According to r2SCAN+rVV10, the etch step (*Si)2SiF2 + HCl(g) → (*Si)SiClF2 + *SiH (HCl breaking the Si-Si back bond; once the site has reacted with 1 F2) on (100) silicon with a 2×1 dimer reconstruction and every dimer atom singly F-terminated (1.18 nm² supercell) (remark: not checked against measurements) has an adsorption energy E_ads before reaction (negative = exothermic) of -0.22 eV and an energy change on forming the product from the separated reactants of -0.81 eV.
At the RPBE//r2SCAN+rVV10 level, the reaction O-H* + BBr3 → O-BBr2* + HBr (first ligand exchange) on SiO2(101) surface (α-cristobalite) bearing 4.9 OH/nm² as single silanols (surface cell area 1.63 nm²) (remark: not checked against measurements) shows an E_ads before reaction (negative = bound) of 0.15 eV, a ΔE_rxn from the separated reactants to the separated products of -0.27 eV, an E_rxn at the most stable site found (separated products vs. separated reactants) of -0.30 eV, an energy of reaction from isolated reactants to adsorbed products, before any product desorbs of -0.27 eV and a desorption energy E_des (gaseous product) of 0.00 eV.